Computed values

[GW (G₀W₀@HSE06)] chalcopyrite ZnGeSb2 [I-42d]: computed minimum direct energy gap = 0.67 eV, quasi-particle pole strength at the valence band top = 0.77, spectral weight of the quasiparticle peak at the CBM = 0.77, computed electronic band gap E_g with SOC included = 0.49 eV, computed lowest direct bandgap including spin-orbit interaction = 0.49 eV
[r2SCAN meta-GGA] tetragonal MgRh4Zn2In [No. 123]: G-modulus = 77.1 GPa, modulus of elasticity in tension = 201 GPa, lateral contraction ratio ν = 0.30, mass per unit volume = 9.80 g/cc, bulk modulus B = 170 GPa, universal anisotropy index A^U = 0.39
[r2SCAN + spin-orbit coupling] monoclinic Ba2GaSbO [No. 11]: hole-band spin splitting = 0.00 meV, α (VB spin splitting) = 0.00 eV Å, spin-splitting energy ΔE (CB) = 0.00 meV, conduction band spin splitting parameter α_c = 0.00 eV Å
[r2SCAN meta-GGA] MoSCl [F-43m]: B/G = 1.63, v_l = 5.03 km s⁻¹, sound velocity v_T (shear mode) = 2.92 km s⁻¹, v_m = 3.24 km s⁻¹, T_D = 360 K, κ_min = 0.84 W/(m K)
[r2SCAN+rVV10] monoclinic Rb2Ra2O3 [No. 12]: electric field gradient V_zz at Rb = -9.35 ×10²¹ V/m², (V_xx − V_yy)/V_zz at the Rb site = 0.16, magnitude of C_Q(Rb) = 30.2 MHz, Rb NQR frequency ν_NQR (highest line) = 15.2 MHz, electric field gradient V_zz at Ra = 60.5 ×10²¹ V/m², (V_xx − V_yy)/V_zz at the Ra site = 0.11
[r2SCAN meta-GGA] trigonal CaYPt2P2 [No. 164]: average volume per atom = 19.5 Å3/atom
[r2SCAN+rVV10] hexagonal Sr3Ca2Sb3 [No. 193]: formation energy = -1.20 eV atom⁻¹
[r2SCAN+rVV10] orthorhombic MgCd2Se3 [No. 44]: energy offset between the first and second valence bands = 0.00 eV
[r2SCAN meta-GGA] rhombohedral ScZr3Fe8 [No. 160]: product of resistivity and electron mean free path along the least favourable axis = 17.4 ×10⁻¹⁶ Ω m², transport spin polarization = 17 %
[r2SCAN meta-GGA] orthorhombic DyTmAg2Se4 [No. 35]: DOS effective mass m_d* of the conduction band = 0.47 m_0, electron effective density of states (Nc) at 300 K = 8.2e+18 cm⁻³, spacing of the two lowest CBs = 0.21 eV, effective mass of holes = 0.58 m_0, m*_DOS,h = 0.56 m_0, N_v at 300 K = 1e+19 cm⁻³
[r2SCAN meta-GGA] TlBi3O4I2 [Amm2]: average volume per atom = 23.3 Å3/atom
[r2SCAN+rVV10] cubic rubidium lead trichloride: B/G = 2.63, v_l = 3.23 km s⁻¹, sound velocity v_T (shear mode) = 1.62 km s⁻¹, v_m = 1.82 km s⁻¹, T_D = 165 K, κ_min = 0.33 W/(m K)